First-principles data

| Crystal | Case | Method | Remark | Result |
|---|---|---|---|---|
| clean Cu(111) | reaction HfCpCl3 → HfCl3* + C5H5* (HfCpCl3 = trichloro(cyclopentadienyl)hafnium), A = 0.88 nm², P = 10 Pa | transition-state theory on r²SCAN+rVV10 | this method missed its lab check on sticking probabilities; the product can fall back, so it assumes a further step that takes 1 s; with estimated vibrations | log10(r_net / s⁻¹) per site at 150 °C, competing reactions neglected -2.0; log10(r_net / s⁻¹) per site at 250 °C, competing reactions neglected -4.2; log10(r_net / s⁻¹) per site at 350 °C, competing reactions neglected -5.7; log10(r_net / s⁻¹) per site at 450 °C, competing reactions neglected -6.8 |
| a-SiO2 slab with 4.1 surface OH per nm² | reaction O-H* + MoO2Cl2 → O-MoO2Cl* + HCl at a full inhibitor layer of trimethoxy(phenyl)silane (bound by SiPh(OMe)3 + H* → SiC8H11O2* + CH4O; 2.1 per nm²), less one molecule per cell,, A = 1.45 nm², P = 10 Pa | transition-state theory on rev-vdW-DF2//r²SCAN+rVV10 | not checked against measurements; one patch of a glass that a learned potential made; the reference layer relaxed to a lower form; the slab has a lower form; with estimated vibrations | log10(r_net / s⁻¹) per site at 250 °C, competing reactions neglected -0.4; log10(r_net / s⁻¹) per site at 400 °C, competing reactions neglected -0.5; log10(r_net / s⁻¹) per site at 550 °C, competing reactions neglected -0.5 |
| amorphous Si3N4 with 4.3 NH2 and 4.3 NH per nm² | reaction RuCpEt(CO)2 → RuC9H10O2* (in which the surface's Si-N bond parts; RuCpEt(CO)2 = dicarbonyl(cyclopentadienyl)(ethyl)ruthenium) at a full inhibitor layer of acetic acid (bound by AcOH + NH2* → C2H3O2* + NH3; 4.3 per nm²), 1.16 nm² cell, gas at 10 Pa | transition-state theory on rev-vdW-DF2//r²SCAN+rVV10 | not checked against measurements; its edge-sharing tetrahedra may be unusually reactive; one patch of a glass that a learned potential made; the product can fall back, so it assumes a further step that takes 1 s; the slab has a lower form; with estimated vibrations | log10(r_net / s⁻¹) per site at 150 °C, competing reactions neglected -16.4; log10(r_net / s⁻¹) per site at 250 °C, competing reactions neglected -14.2; log10(r_net / s⁻¹) per site at 350 °C, competing reactions neglected -14.0 |
| bare W(110) | reaction MoO2Cl2 → MoO2Cl* + Cl* at a full inhibitor layer of trimethoxy(propyl)silane (bound by Si(nPr)(OMe)3 → SiC5H13O2* + CH2O* + ½ H2; 2.0 per nm²), 1.48 nm² cell, gas at 10 Pa | transition-state theory on optB88-vdW//r²SCAN+rVV10 | not checked against measurements; the adsorbed precursor is ionized, so this holds only at about one per cell; the inhibitors move aside, over an unknown barrier; the product can fall back, so it assumes a further step that takes 1 s; with estimated vibrations | log10(r_net / s⁻¹) per site at 250 °C, competing reactions neglected 3.8; log10(r_net / s⁻¹) per site at 400 °C, competing reactions neglected 0.0; log10(r_net / s⁻¹) per site at 550 °C, competing reactions neglected -2.5 |